{"compound": "Pt₅Ga", "space_group": "P-1, No. 2", "method": "r²SCAN", "cell volume per atom [A^3/atom]": 15.1}
{"compound": "ordered Mg₀.₅Hg₀.₅Se₀.₇₅Te₀.₂₅", "space_group": "R3m, No. 160", "system": "under biaxial strain of +2% in the (11-20) plane", "method": "r²SCANh", "cell volume per atom [A^3/atom]": 30.0}
{"compound": "Bi₃AsS₂Se₄", "space_group": "Cm, No. 8", "method": "BEEF-vdW", "cell volume per atom [A^3/atom]": 29.8}
{"compound": "Pt₃RhCu₂Al₆", "space_group": "I4mm, No. 107", "system": "under biaxial strain of -1% in the (001) plane", "method": "HSE06", "cell volume per atom [A^3/atom]": 13.7}
{"compound": "HfTiN2", "space_group": "I41/amd", "method": "r²SCAN", "cell volume per atom [A^3/atom]": 10.7}
{"compound": "Mg₄VO₅", "space_group": "I4/m, No. 87", "method": "PET-OMat-S (machine-learned potential)", "remark": "not the ground state", "cell volume per atom [A^3/atom]": 9.9}
{"compound": "AgCu₆In", "space_group": "P-6m2, No. 187", "method": "r²SCAN-L", "cell volume per atom [A^3/atom]": 13.8}
{"compound": "YAgS2", "space_group": "P-421m", "method": "PBEsol", "cell volume per atom [A^3/atom]": 21.0}